Calculated properties

Compound & Symmetry & Theory & Remark & Result \\
\hline
RbNaAuBi & Ama2 & GGA-PBEsol & - & G_VRH 6.29 GPa; E_VRH 16.92 GPa; Hill-averaged Poisson ratio 0.345; aggregate compressional wave velocity VP 2.020 km s⁻¹; vt (polycrystal) 0.982 km s⁻¹ \\
AgCu2I4 & I-4 & MS2 & doubtful: it includes the strain energy of another functional's geometry & E_f -0.22 eV per atom \\